Simulation summary

DFT (PBEsol) predicts that hexagonal Ag2Sc (P6/mmm) (pressurized to 3 GPa) has a density of states within about 0.2 eV of the Fermi level of 0.930 states/eV per atom and a mean Fermi velocity of 4.125 10⁵ m/s.

TPSS gives TiHfCN (R3m) a density of states within about 0.2 eV of the Fermi level of 0.289 states/eV per atom and a mean Fermi velocity of 6.750 10⁵ m/s.

DFT (PBEsol) gives orthorhombic ZrTa2HfSi4 (Pmm2) (+2% (001) biaxial strain) a density of states within about 0.2 eV of the Fermi level of 0.439 states/eV per atom.

DFT (PBEsol) predicts that hexagonal LuSmCl6 (P-6) has a density of states within about 0.2 eV of the Fermi level of 1.073 states/eV per atom, a spin polarisation near the Fermi level of 99.98 % and a largest spin moment on one atom of 5.079 μB.